Simulation summary

Q: What does r²SCAN+rVV10 shifted to the HSE06 gap give for Ba2Hf3Se8 in C2/m?
A: The long-wavelength limit of the optical refractive index n$_∞$ is 2.61, the high-frequency relative permittivity is 6.79, the refractive index at 589 nm is 3.01, the long-wavelength refractive-index anisotropy is 0.138, the Δn(589 nm) is 0.447 and the photon energy at which the direct absorption coefficient reaches 1 μm⁻¹ is 2.16 eV.

Task: estimate the r²SCAN result for SnIn$_2$La in #123.
Answer: cell volume per atom 27.3 Å³/atom

Q: What does r²SCAN+rVV10 give for C15H16BrNO5 in P-1?
A: The modulus of the bromine nuclear quadrupole coupling e²Qq/h is 539 MHz and the position of the highest-frequency peak in the bromine NQR spectrum is 270 MHz.

Q: What does r²SCAN give for Zr$_2$Sc$_2$Y in #127?
A: The electric field gradient V$_{zz}$ at Y is 7.10 ×10²¹ V/m², the asymmetry parameter of the electric field gradient at Y is 0.00, the electric field gradient V$_{zz}$ at Sc is -2.30 ×10²¹ V/m², the asymmetry parameter of the electric field gradient at Sc is 0.42, the modulus of the scandium nuclear quadrupole coupling e²Qq/h is 12.2 MHz and the position of the highest-frequency peak in the scandium NQR spectrum is 2.58 MHz.